alpha-alumina in No. 167, Ni_Al center, N↑ − N↓ equivalent to 2 μB at q = -1 and 1 μB at q = -2 / DD-r2SCAN / (−2/−1) charge transition level above the VBM: 8.63 eV / (−2/−1) charge transition level below the CBM: 1.52 eV
F on O's site in amorphous In-Ga-Zn oxide (In:Ga:Zn = 4:1:1), charge +1, as a fluoride ion, with F bonded to In at 2.21 Å, In at 2.22 Å, In at 2.63 Å / r2SCAN meta-GGA (remark: a learned potential made the glass) / highest harmonic wavenumber of the defect with the host atoms frozen: 349 cm⁻¹ / atoms-in-molecules (AIM) charge on that fluorine atom: -0.80 e